Calculated properties

At the DFT-r2SCAN level, Ca7Li2Mg12P12S2 [P3m1] (gap: G0W0, wavelength: 589, thickness: 500) shows a calculated Kane energy parameter of the lowest vertical band-to-band transition of 0.00 eV. According to DFT-r2SCAN, Bi8F6Ti [P21/m] (gap: HSE06, wavelength: 193, thickness: 500) has a calculated Kane energy parameter of the lowest vertical band-to-band transition of 0.03 eV. At the DFT-r2SCAN level, LiLuO4Ti [Pnma] shows a calculated Kane energy parameter of the lowest vertical band-to-band transition of 0.00 eV. According to r2SCAN+rVV10, BaSe7Tl4 [P4212] has a calculated Kane energy parameter of the lowest vertical band-to-band transition of 0.26 eV. At the DFT-r2SCAN level, SrSb4Te6I2 [C2221] shows a calculated Kane energy parameter of the lowest vertical band-to-band transition of 0.58 eV. At the DFT-r2SCAN level, orthorhombic perovskite calcium hafnate (gap: G0W0, wavelength: 589, thickness: 500) shows a calculated Kane energy parameter of the lowest vertical band-to-band transition of 0.59 eV. According to r2SCAN+D4, Ge5S6 [C2/m] has a calculated Kane energy parameter of the lowest vertical band-to-band transition of 2.15 eV. At the r2SCAN+rVV10 level, TiWMoO8 [P21] (gap: HSE06, wavelength: 589, thickness: 500) shows a calculated Kane energy parameter of the lowest vertical band-to-band transition of 0.03 eV. At the DFT-r2SCAN level, GaSe (gallium(II) selenide) [I4/mcm] shows a calculated Kane energy parameter of the lowest vertical band-to-band transition of 0.00 eV. According to DFT-r2SCAN, Mo12S26Se24W13 [P-6] (gap: HSE06, wavelength: 589, thickness: 500) has a calculated Kane energy parameter of the lowest vertical band-to-band transition of 0.00 eV. At the DFT-r2SCAN level, LaMgN4NbZn [Cc] shows a calculated Kane energy parameter of the lowest vertical band-to-band transition of 0.02 eV. According to DFT-r2SCAN, Ca2Hf5O12 [P1] has a calculated Kane energy parameter of the lowest vertical band-to-band transition of 0.04 eV. At the DFT-r2SCAN level, LaS4Sb [Pc] shows a calculated Kane energy parameter of the lowest vertical band-to-band transition of 0.20 eV. According to r2SCAN+rVV10, Se9Sn2Sr4 [Pbam] has a calculated Kane energy parameter of the lowest vertical band-to-band transition of 0.00 eV. According to DFT-r2SCAN, Be2Si6H11 [P-1] has a calculated Kane energy parameter of the lowest vertical band-to-band transition of 0.07 eV. According to r2SCAN+rVV10, HgIn2Te3Se [P212121] has a calculated Kane energy parameter of the lowest vertical band-to-band transition of 2.11 eV and a calculated absorption onset relative to the band gap of 0.37 eV.